the gas-phase reaction Zn(OMe)2 + HF → ZnF(OMe) + MeOH was studied in PBE0-D3(BJ), where its magnitude of the transition state's imaginary frequency equals 324 cm-1, its F-H distance in the transition state (breaking bond) equals 1.104 Å, its Zn-O distance in the transition state (breaking bond) equals 1.865 Å, its O-H distance in the transition state (forming bond) equals 1.256 Å and its Zn-F distance in the transition state (forming bond) equals 2.134 Å. Within RPBE//PBE0-D3(BJ), the gas-phase reaction Ru(Me-amd)2(CO)2 → Ru(Me-amd)(CH3)(CO)2 + CH3NCNCH3 (Me-amd: N,N'-dimethylacetamidinate) (remark: not checked against measurements) is found to have a reaction enthalpy at 298 K of 116.8 kJ/mol.